Within r²SCAN+rVV10, a Nb₂Se(001)/InSe(0001) (P-6m2) junction is found to have a shortest interatomic distance across the interface of 2.94 angstrom and an interface dipole Δ of -0.57 eV.